r2SCAN+rVV10 predicts that a shorted BaTiO₃-based FeCAP (P4mm phase, (001) orientation) with Pt(001) electrodes (17-cation-layer film, BaO termination, biaxial epitaxial strain of -2%, fcc-Pt strained to the film lattice, abrupt monodomain model) (remark: not checked against measurements) has an out-of-plane polarization at the film center normalized to the bulk value of 107 %.
r2SCAN+rVV10//rev-vdW-DF2 gives SiICH₃* → CH₃* + SiI* on the Si-terminated (101̄1) surface of hexagonal MoSi₂ (remark: the same calculation in rev-vdW-DF2 missed its lab check) an activation barrier relative to the adsorbed reactant of 1.28 eV.
ωB97X-D3(BJ) predicts that gaseous SnCl4(NH3)⁻ (doublet, anion of: amminetetrachlorotin) has a vibrational zero-point energy of 1.168 eV.
rev-vdW-DF2 predicts that the reaction Ni(CH2CHCH2)(Cp)* + O* → Ni(cyclo[CCHCHCHCH])(CH2CHCH2)* + OH* on Ni(111) (remark: this method puts whole depositions too far uphill) has a reaction energy for separately adsorbed reactants and products of -1.51 eV.
transition-state theory on optB88-vdW//r2SCAN+rVV10 gives the reaction Ru(tmm)(CO)3 → Ru(tmm)(CO)2* + CO* (Ru(tmm)(CO)3 = tricarbonyl(trimethylenemethane)ruthenium) at a full inhibitor layer of aniline (bound by aniline → C6H6N* + ½ H2; 1.9 per nm²) on pristine Ru(0001) (surface cell area 1.57 nm², p = 10 Pa) (remark: not checked against measurements; the product can fall back, so it assumes a further step that takes 1 s; with estimated vibrations) a log10 of the net rate per site in s⁻¹ at 150 °C, for this reaction in the absence of competing ones of 2.1, a log10 of the net rate per site in s⁻¹ at 250 °C, for this reaction in the absence of competing ones of 1.7 and a log10 of the net rate per site in s⁻¹ at 350 °C, for this reaction in the absence of competing ones of 1.4.
scalar-relativistic CCSD(T) predicts that an isolated pair of neutral Cu and Hg atoms (lowest electronic state found, relative to the separate atoms) (remark: not checked against measurements) has an interaction energy ΔE_int at 2.4 Å of -0.225 eV.
DFT (r2SCAN) predicts that a complex of As at the N position and B at the Ga position in wurtzite GaN (P6₃mc) (charge 0, atom: Ga with 3 N at 1.93 to 1.94 Å and 1 As at 2.28 Å, 2.3 Å from the defect) has a ground-state q_Bader(Ga) of 1.39 e and a defect-induced change in the Bader charge on gallium of -0.22 e.
harmonic transition-state theory on r2SCAN+rVV10//rev-vdW-DF2 gives the reaction Mo(C6H6)* → Mo* + C6H6* on Mo(110) precovered with 4.5 CN per nm² (in-plane cell area 1.12 nm²) (remark: the same calculation in rev-vdW-DF2 missed its lab check on clean surfaces' barriers; the layer rearranges into a higher form than its reference, and a lower one may exist; only an estimate, as no saddle converged) a 200 °C forward rate constant, log10(k/s⁻¹) of -14.8, a 300 °C forward rate constant, log10(k/s⁻¹) of -10.0, a 400 °C forward rate constant, log10(k/s⁻¹) of -6.5 and a log10 of the backward rate constant in site⁻¹ s⁻¹ at 300 °C and unit coverages of -6.2.
hybrid DFT (HSE06) predicts that an As dangling bond (backed by two Ga) near the interface of Al2O3 on As-terminated GaAs(001) (0.7 Å into the GaAs from interface 1, the upper As-terminated (001) face of GaAs against Al2O3) (remark: one site in one model; a metastable level; this method failed its lab check on Si and SiC; includes rebonding) has a vertical trap level above EV of GaAs, charge state 0 → +1 of 0.21 eV, a Franck-Condon relaxation energy in charge state +1 after the vertical transition from 0 of 0.84 eV and a mass-weighted structural difference between the equilibrium geometries in charge states +1 and 0 of 5.0 amu^½ Å.
r2SCAN+rVV10 predicts that wurtzite AlN doped with 50% Sc on the cation sites ((0001) thin film under +1% biaxial strain, one quasirandom Al₂₄Sc₂₄N₄₈ supercell) has a mean Z* of Al normal to the c axis of 2.69 e, a Z*33(Al), mean, with axis 3 along c of 2.95 e, a mean Z* of Sc normal to the c axis of 3.05 e, a Z*33(Sc), mean, with axis 3 along c of 3.41 e, a mean Z* of N normal to the c axis of -2.87 e and a Z*33(N), mean, with axis 3 along c of -3.18 e.
r2SCAN+rVV10 gives the reaction Ru(C6H6)(chd) → Ru(C6H6)* + chd (Ru(C6H6)(chd) = (benzene)(1,3-cyclohexadiene)ruthenium) on AlN(0001) with 75% of the surface Al atoms bearing NH₂ and 25% bearing NH₃ (A = 1.00 nm² per cell) (remark: not checked against measurements; the polar slab has an unscreened field) an energy of the adsorbed products relative to the separated reactants of 1.58 eV, an E(separated products) − E(separated reactants) of 2.25 eV and a desorption energy E_des of the gas-phase product of 0.67 eV.
transition-state theory on r2SCAN-D4//PBE0-D3(BJ) gives the gas-phase reaction Si(nBu)(NMe2)3 → SiH(NMe2)3 + C4H8 (C4H8: 1-butene) (remark: not checked against measurements) a log10(k∞/s⁻¹) at 200 °C of -23.4, a log10(k∞/s⁻¹) at 300 °C of -17.1 and a log10(k∞/s⁻¹) at 400 °C of -12.6.
transition-state theory on r2SCAN+rVV10 predicts that tricarbonyl(trimethylenemethane)ruthenium adsorbed on amorphous Al2O3 with 7.2 F per nm² (1.11 nm² cell) (remark: not checked against measurements; one patch of a glass that a learned potential made; the slab has a lower form) has an Arrhenius activation energy of molecular desorption at 250 °C of 0.99 eV, a log10 of the desorption prefactor of the molecularly adsorbed species in s⁻¹ at 250 °C of 17.8, a log10 of the first-order rate constant for molecular desorption in s⁻¹ at 150 °C of 5.9, a log10 of the first-order rate constant for molecular desorption in s⁻¹ at 250 °C of 8.2, a log10 of the first-order rate constant for molecular desorption in s⁻¹ at 350 °C of 9.7 and a log10 of the first-order rate constant for molecular desorption in s⁻¹ at 450 °C of 10.8.
DFT (r2SCAN) gives (110) cleavage of NbAl₃ (I4/mmm) (Al3Ti-type structure) (remark: this method missed its lab check; r2SCAN probably overstates the clean faces' magnetism; leaves out plastic flow and lattice trapping) an ideally brittle (Griffith) mode I toughness, minimised over crack front orientation of 1.04 MPa m^0.5 and a Griffith fracture toughness K_Ic (max. over crack front orientations) of 1.09 MPa m^0.5.
PBEsol on HSE06 geometries predicts that Cr on a lattice site in Si-I (charge 0, spin 1, about Td symmetry, nucleus: Si with 4 Si at 2.35 to 2.36 Å, 5.95 Å from the atom with the most spin, mean of 12 alike) (remark: may be spin-contaminated; the isotropic part lacks core polarization) has a ²⁹Si isotropic hyperfine coupling constant of 1.99 MHz and a b(²⁹Si) (A∥ = a + 2b) of 0.53 MHz.
r2SCAN with semicore states predicts that an O atom (bonded to 2 In and 2 Ga at 1.86 to 2.39 Å) in amorphous In-Ga-O with In:Ga = 2:1 (defect-free, melt-quenched sample 1) (remark: such values missed their lab check; a learned potential made the glass) has a ¹⁷O NMR quadrupolar coupling parameter C_Q of 3.40 MHz.
ωB97X-D3(BJ) gives the gas-phase reaction Mo(cyclo[CH2CHCHCHCHCHCH])(CO)2 + SiF(OH)(OSiH3)2 → MoH(cyclo[CH2CHCHCHCHCHCH])(OSiF(OSiH3)2)(CO)2 (second reactant: a molecular model of a silanol beside a fluoride; surface modeled: silica) (remark: a species has a lower, rearranged form) a net atomic charge of Mo in the product from Hirshfeld population analysis of 0.43 e.
DD-r2SCAN gives Co on Hf's site in monoclinic HfO2 (P21/c) (net spin 4 μB at charge +1 and 5 μB at charge 0, in a metastable form at charge +1) (remark: the same atoms are lower as another defect; may be a broken-symmetry spin state; the carrier changes its orbital on the way; the host also self-traps holes; from an extrapolated curve; such barriers missed their lab check, and real ones can be far lower) a height of the crossing point above the initial-state minimum in the configuration coordinate diagram, hole capture at q = 0 of 0.04 eV and a nonradiative hole capture barrier in the Marcus approximation, charge state 0 before capture of 0.05 eV.
ωB97M-V/SMD//B3LYP-D4 predicts that the first transition state in the aqueous cleavage of the Si-O bond of Si(OSiH3)3-OH (a cluster model of SiO2) by H2PO4⁻ (3 further explicit waters, etchant at 1 mol/L, associative path; at this point: Si-O forms) has a WBI of the Si–O bond to the leaving group of 0.70, an intrinsic atomic orbital (IAO) charge on the Si center of 1.87 e, an intrinsic atomic orbital (IAO) charge of the departing oxygen of -0.87 e and a Wiberg index for the partially formed Si-O bond of 0.26.
ωB97M-V//r2SCAN+rVV10 predicts that the reaction [C4H7O2]* + Mo(CO)6 → [C4H7O2]Mo(CO)5* + CO at a full inhibitor layer of butanoic acid (bound by nPrCOOH + OH* → C4H7O2* + H2O; 3.4 per nm²) on a-SiO₂ slab with 4.1 surface OH per nm² (A = 1.45 nm² per cell) (remark: not checked against measurements; one patch of a glass that a learned potential made; the slab has a lower form) has an energy of the adsorbed products relative to the separated reactants of 0.16 eV.
PBEsol on HSE06 geometries predicts that the mean line of the regular Ge atoms inside the amorphous GeO2 in a stack of GeO₂/Ge(001) stack (structure 2) (remark: one small model of the interface) has a std. dev. over atoms of the initial-state Ge 2p BE shift of 0.08 eV.
DFT (LDA) gives SrTiO₃ perovskite (2 Ta_Ti + 1 Sr vacancy per 4 f.u.) (most stable configuration found, fully relaxed, C2 symmetry, pseudocubic a ≤ b ≤ c) (remark: not checked against measurements; the cell is polar, so this may be a frozen ferroelectric's response; omits the quantum motion that keeps real SrTiO3 non-polar; includes local shifts around the defects) an ionic dipole moment per unit volume from formal charges of 4.0 μC/cm².
HSE06 on r2SCAN geometries predicts that an In atom (bonded to 7 O; to 6 O without the defect; 3.08 Å from the defect) at interstitial H (charge -1; as a hydroxyl; nearest metals In at 2.4 Å, Zn at 2.5 Å, Ga at 2.6 Å, Zn at 2.9 Å and In at 3.0 Å) in InGaZnO₄ with an amorphous structure (remark: such values missed their lab check, which had only other elements; a learned potential made the glass; the structure isn't a minimum in HSE06; it may ionize in a larger cell; metals trap two of the electrons, and in HSE06 such forms are almost never as stable as charge +1; the sign means little, as η is near 1) has a C_Q(¹¹⁵In) of 312 MHz.
r2SCAN+rVV10 predicts that NaCl-type AlN with Nd substituting 8.33% of the cations (fully relaxed, single Al₄₄Nd₄N₄₈ SQS) (remark: the same calculation in HSE06 missed its lab check; 4f levels left out) has a calculated band gap Eg (counting any defect levels) of 2.81 eV.